Computed values

DFT-PBE run on AlAsGaSb in Cm finished: lattice constant a = 15.66 Å, lattice constant b = 4.215 Å, lattice constant c = 7.314 Å
DFT-HSE06 run on Al5Ga4In3Se10Te2, two-dimensional crystal (remark: doubtful: it includes the strain energy of another functional's geometry) finished: energy of mixing from In4Ga2TeSe5 and Al4Ga2TeSe5 as such sheets = 0.678 meV/atom
PBE0@PBE run on S4Se2Sn3 in C2/m, two-dimensional crystal, 2 layers finished: ionization energy = 6.96 eV
HSE06@PBE run on HfZrO4 in I41/a finished: calculated widest gap near the Fermi level = 6.296 eV, calculated gap between filled and empty levels = 6.296 eV
DFT-PBEsol run on B1 FK, (1 1 0) surface plane, 9.4 Å film finished: mean distance to the nearest neighbour = 2.574 Å, distance between the film's outermost nuclei = 7.335 Å, shortest distance between two atoms = 2.549 Å
DFT-PBE run on C4GeN8Si in P-43m (remark: doubtful: the cell and its end members may not have kept one structure) finished: energy of mixing from SiC2N4 and GeC2N4 in the Pn-3m structure = -0.133 meV/atom
SevenNet-l3i5+D3(BJ) (machine-learned potential) run on GeMgN2 in P3m1, (11-20) surface plane, 9.6 Å film finished: surface energy = 1.41 J/m2
DFT-PBE run on orthorhombic FeSe2, (0 1 0) surface plane, 5.8 Å film (remark: doubtful) finished: work function = 5.05 eV